{"formula": "Ta2Mo3", "sg": "I4/mmm", "case": "neutral Mo_Ta, 25-atom supercell, Mo-rich conditions", "xc": "r2SCAN", "energy of formation [eV]": -0.15}